First-principles data

PBEsol on HSE06 geometries predicts that the model's only N atom bonded to three Al and one Ga in the Al0.25Ga0.75N in a stack of Si3N4/Al0.25Ga0.75N system (polar Al0.25Ga0.75N orientations) (remark: atoms' shifts narrowly missed their lab check; one small model of the interface) has an initial-state N 1s binding-energy shift (relative to the mean line inside the Al0.25Ga0.75N) of -0.42 eV.